Within HSE12, Cd₃HgS₄ (Amm2, No. 38) is found to have a harmonic average of the effective mass of holes over crystal directions of 0.328 m0.